DFT results

Ga3AlSb4 (space group P-43m), Sb vacancy; r²SCAN+rVV10 with HSE06 band edges (remark: further charges may be stable); E(-1/+1) - E_VBM 0.27 eV; E_CBM - E(-1/+1) 0.80 eV; E(-3/-1) - E_VBM 0.60 eV; E_CBM - E(-3/-1) 0.46 eV
Tm2Ni2Sn (110) (space group P4/mbm), half a layer of Sn termination above Tm; DFT (r2SCAN); E_vac − EF 4.02 eV
Na2PdO2 (space group Immm), Mg dopant on a Na site (Mg_Na), in the growth environment that most promotes this defect; r²SCAN with HSE06 band edges (remark: further charges may be stable); formation energy ΔEf with the Fermi level at the center of the bandgap 1.79 eV
ZnScInSe3 (011) (space group Cmcm), Zn termination above 2 Se; r²SCAN+rVV10; surface energy per unit area 0.50 J/m^2
C20H12FeN8Pd (001) (space group P-1), 2 H termination above N, from the bulk band edges; hybrid DFT (HSE06); ionization potential 5.78 eV
Ba2SiP2 (010) (space group P21/c), Ba termination above Ba and 2 P; r²SCAN+rVV10; shift of the outer Ba atoms toward the vacuum, relative to the slab midplane -0.10 Å
Cu3NbSe2S2 (space group Cmm2), Co on Nb's site; r²SCAN with HSE06 band edges; no. of unpaired electrons for defect charge +1 3; no. of unpaired electrons for defect charge -1 5; no. of unpaired electrons for defect charge -2 4
Sr2CaI6 (space group C2/m); r²SCAN+rVV10; E_f -1.90 eV atom⁻¹